First-principles data

Formula; Case; Theory; Remark; Shortest distance from Si to N [Å]; Mean change in the bond vectors far from the dopants [Å]
free-standing β-Ga2O3 (100) slab (C2/m phase) with 6 cation layers; indexed on a 12.2 × 3.0 × 5.8 Å cell, 2×1 cell, bare, doped with 1 Si for Ga and 1 N for O per 35 Å² cell, dopants in the outermost cation layer; r²SCAN+rVV10; not checked against measurements; 1.73; 0.00